{"formula": "monoclinic In2Ga4Te5Se", "sg": "Cm, No. 8", "case": "2D form, 2-layer stack", "xc": "HSE06+D3(BJ)", "electron effective mass m* [m_0]": 0.25}
{"formula": "tetragonal AlGaTe5", "sg": "I-4, No. 82", "xc": "GGA-PBEsol", "electron effective mass m* [m_0]": 0.20}
{"formula": "orthorhombic ordered PbS0.6Se0.2Te0.2", "sg": "Imm2, No. 44", "xc": "HSE", "remark": "doubtful", "electron effective mass m* [m_0]": 0.17}
{"formula": "orthorhombic CsCNSe", "sg": "Pnma, No. 62", "xc": "GGA-PBEsol", "electron effective mass m* [m_0]": 0.84}